The ligand transfer O* + Hacnac → O-H* + acnac* (acnac = 4-iminopent-2-en-2-olate), which hands acnac to a top Sn atom (originally bonded to 5 O) on SnO2 (rutile, P4₂/mnm, clean (110) surface) (periodic surface cell, 1.29 nm² in area) was studied in r2SCAN+rVV10 (remark: sensitive to the slab's thickness), where its length of the new N-Sn bond in the product equals 2.16 Å and its length of the new H-O bond in the product equals 0.97 Å.